* ordered Cd₀.₂Zn₀.₈Te (space group #160): SevenNet-l3i5 (machine-learned potential) lowest optical phonon at the zone centre (negative if imaginary) 25.09 cm⁻¹
* Be1 Ca3 N2 O1 (space group #123): DFT-r2SCAN volume 14 Å³ per atom